Calculated properties

Formula  Space group  System  Functional  Remark  Net spin moment of the cell [μB]  Largest spin moment on one atom [μB]
ordered Ga0.375Al0.625N  P3m1, #156  Pb_Ga defect (site 2 of 3), 11.1% Pb  PBE+D3  -  0.920  0.221
YCaNa3Se4  P-43m, #215  Pb_Y defect, 1 in 4  PBEsol  -  1  0.123
GaIn5Se6  -  neutral V_In defect (site 4 of 5) in a sheet, 36-atom cell  r2SCAN  -  1  0.116
AlCuK4F8  C2/m, #12  O_F defect (site 5 of 5), 12.5% O  PBEsol+D3(BJ)  doubtful  0.428  0.223
InScO3  P63/mmc  neutral Sc interstitial, 30-atom cell  PBE+rVV10L  doubtful  0.472  0.075
Cd6Se5Te  P3m1, #156  In_Cd defect (site 3 of 6), 1 in 18  PBEsol  doubtful: the moment doesn't fit the electron count, so bands are partly filled on this k-mesh  0.556  0.113
LiSiNO  Pca2_1, #29  neutral V_N defect, 32-atom cell  LDA  -  1  0.283
ordered In0.5Al0.5Sb  P3m1, #156  Se_Sb defect (site 5 of 6), 1 in 18  PBEsol  doubtful  0.345  0.018
KFeSe2  C2/c  Co substituting for Fe, 1 in 8  r2SCAN+rVV10  -  1  3.335
AlGa2As2Sb  P3m1, #156  Mg_Ga defect (next to 1 As and 3 Sb), 1 in 8  vdW-DF-cx+U  doubtful  0.333  0.039
scheelite NbLaO4  -  Ba_La defect, 1 in 4  PBE  -  1  0.083
ordered Mg0.25Cd0.5Zn0.25S  P3m1, #156  Mn_Zn defect, 1 in 4  r2SCAN  -  5  4.247